When gaseous CoCp(OH2)⁺ (quartet, cation of: aqua(cyclopentadienyl)cobalt) is calculated with ωB97X-D3(BJ), the net atomic charge of cobalt in the Hirshfeld scheme is 0.48 e, the sum of Hirshfeld atomic charges over the C5H5 ligand is 0.20 e, the Hirshfeld charge on the aqua ligand is 0.32 e, the spin population (Hirshfeld) of the cobalt atom is 2.56, the Hirshfeld spin on Cp is 0.39 and the Hirshfeld spin population on the aqua ligand is 0.04. When gaseous Co(C2Me2)(CO)(NO) (name: (2-butyne)(carbonyl)(nitrosyl)cobalt) is calculated with ωB97X-D3(BJ), the net atomic charge of cobalt in the Hirshfeld scheme is 0.07 e, the Hirshfeld charge on the 2-butyne ligand is 0.04 e, the CO ligand charge (Hirshfeld) is 0.02 e and the Hirshfeld charge on the nitrosyl ligand is -0.13 e. We ran ωB97X-D3(BJ) on gaseous Co(tBu-dad) (name: (1,4-di-tert-butyl-1,4-diazabutadiene)cobalt) (remark: a ground state's spin is unsure) and found that its net atomic charge of cobalt in the Hirshfeld scheme is 0.18 e, its Hirshfeld charge on the 1,4-di-tert-butyl-1,4-diazabutadiene ligand is -0.18 e, its spin population (Hirshfeld) of the cobalt atom is 2.01 and its Hirshfeld spin population on the 1,4-di-tert-butyl-1,4-diazabutadiene ligand is 0.99. We ran ωB97X-D3(BJ) on gaseous Co(tBu-dad)⁻ (quintet, anion of: (1,4-di-tert-butyl-1,4-diazabutadiene)cobalt) (remark: a ground state's spin is unsure) and found that its net atomic charge of cobalt in the Hirshfeld scheme is -0.04 e, its Hirshfeld charge on the 1,4-di-tert-butyl-1,4-diazabutadiene ligand is -0.96 e, its spin population (Hirshfeld) of the cobalt atom is 3.45 and its Hirshfeld spin population on the 1,4-di-tert-butyl-1,4-diazabutadiene ligand is 0.55. We ran ωB97X-D3(BJ) on gaseous CoO (name: cobalt monoxide) and found that its net atomic charge of cobalt in the Hirshfeld scheme is 0.37 e, its net atomic charge of oxygen in the Hirshfeld scheme is -0.37 e, its spin population (Hirshfeld) of the cobalt atom is 2.25 and its spin population (Hirshfeld) of the oxygen atom is 0.76. We ran ωB97X-D3(BJ) on gaseous Co(C2H4)2⁺ (triplet, cation of: bis(ethylene)cobalt) and found that its net atomic charge of cobalt in the Hirshfeld scheme is 0.42 e, its Hirshfeld charge on each ethylene ligand is 0.29 e, its spin population (Hirshfeld) of the cobalt atom is 2.02 and its Hirshfeld spin population on each ethylene ligand is -0.01. When gaseous Co(CO)4⁺ (triplet, cation of: tetracarbonylcobalt) is calculated with ωB97X-D3(BJ) (remark: a ground state's spin is unsure), the net atomic charge of cobalt in the Hirshfeld scheme is 0.21 e, the lowest Hirshfeld charge on any carbonyl ligand is 0.18 e, the most positive Hirshfeld charge on a single CO ligand is 0.21 e, the spin population (Hirshfeld) of the cobalt atom is 1.86, the lowest CO ligand spin population (Hirshfeld) is 0.02 and the highest Hirshfeld spin density on any one CO ligand is 0.05. We ran ωB97X-D3(BJ) on gaseous CoH(CO)2 (name: dicarbonylhydridocobalt) and found that its net atomic charge of cobalt in the Hirshfeld scheme is 0.11 e, its net atomic charge of hydrogen in the Hirshfeld scheme is -0.19 e, its Hirshfeld charge on each CO ligand is 0.04 e, its spin population (Hirshfeld) of the cobalt atom is 1.99, its spin population (Hirshfeld) of the hydrogen atom is 0.02 and its lowest CO ligand spin population (Hirshfeld) is -0.01. We ran ωB97X-D3(BJ) on gaseous CoHCl⁻ (triplet, anion of: chlorohydridocobalt) and found that its net atomic charge of cobalt in the Hirshfeld scheme is -0.27 e, its net atomic charge of hydrogen in the Hirshfeld scheme is -0.25 e, its net atomic charge of chlorine in the Hirshfeld scheme is -0.49 e, its spin population (Hirshfeld) of the cobalt atom is 1.97, its spin population (Hirshfeld) of the hydrogen atom is 0.00 and its spin population (Hirshfeld) of the chlorine atom is 0.03. We ran ωB97X-D3(BJ) on gaseous Co(acac)2 (name: bis(acetylacetonato)cobalt) and found that its net atomic charge of cobalt in the Hirshfeld scheme is 0.43 e, its Hirshfeld charge on each acetylacetonato ligand is -0.21 e, its spin population (Hirshfeld) of the cobalt atom is 2.70 and its Hirshfeld spin population on each acetylacetonato ligand is 0.15. When gaseous CoF(CO)⁻ (doublet, anion of: carbonylfluorocobalt) is calculated with ωB97X-D3(BJ), the net atomic charge of cobalt in the Hirshfeld scheme is -0.15 e, the net atomic charge of fluorine in the Hirshfeld scheme is -0.44 e, the CO ligand charge (Hirshfeld) is -0.41 e, the spin population (Hirshfeld) of the cobalt atom is 1.38, the spin population (Hirshfeld) of the fluorine atom is 0.02 and the carbonyl ligand Hirshfeld spin population is -0.41. When gaseous Co(MeCp)(CO)⁺ (quartet, cation of: carbonyl(methylcyclopentadienyl)cobalt) is calculated with ωB97X-D3(BJ) (remark: a ground state's spin is unsure), the net atomic charge of cobalt in the Hirshfeld scheme is 0.42 e, the Hirshfeld charge on the MeCp ligand is 0.33 e, the CO ligand charge (Hirshfeld) is 0.25 e, the spin population (Hirshfeld) of the cobalt atom is 2.46, the Hirshfeld spin population of the methylcyclopentadienyl group is 0.48 and the carbonyl ligand Hirshfeld spin population is 0.06.